Simulation summary

* polar Pca2₁ ZrO$_{2}$ containing Dy on 18.8% of cation sites together with compensating O-site vacancies on 4.69% of O sites, stress-free, Zr$_{26}$Dy$_{6}$O$_{61}$ SQS supercell, one configuration: r2SCAN+rVV10 (remark: the polar phase is strongly distorted; a more distorted form of the stress-free polar phase is lower) CN_eff(Dy) 6.5, mean Dy bond length 2.288 Å, CN_eff(Zr) 6.5, mean Zr bond length 2.144 Å, CN_eff(O) 3.4, mean O bond length 2.162 Å
* polar Pca2₁ HfO$_{2}$ containing Dy on 12.5% of cation sites together with compensating O-site vacancies on 3.12% of O sites, stress-free, Hf$_{28}$Dy$_{4}$O$_{62}$ SQS supercell, one configuration: r2SCAN+rVV10 CN_eff(Dy) 6.8, mean Dy bond length 2.296 Å, CN_eff(Hf) 6.5, mean Hf bond length 2.124 Å, CN_eff(O) 3.4, mean O bond length 2.137 Å